Simulation summary

We ran DD-RSH-CAM on Rh on Bi's site in rhombohedral Bi2Se3 [R-3m] and found that its d_min(Rh–Se), q = 0 is 2.52 Å and its magnitude of the Rh displacement from its lattice site for defect charge 0 is 0.35 Å.